Computed values

According to harmonic transition-state theory on optB88-vdW//rev-vdW-DF2, the reaction CH3C(O)2CHC(CH2)O* + O* → CH3C(O)2CHC(CH)O* + OH* on Ru(10-15) (remark: the same calculation in rev-vdW-DF2 missed its lab check on barriers) has a log10 of the forward rate constant in s⁻¹ (200 °C, per site at unit coverages) of -5.7, a log10 of the forward rate constant in s⁻¹ (300 °C, per site at unit coverages) of -2.5, a log10 of the forward rate constant in s⁻¹ (400 °C, per site at unit coverages) of -0.1 and a log10 of the backward rate constant in s⁻¹ (300 °C, per site at unit coverages) of 4.0.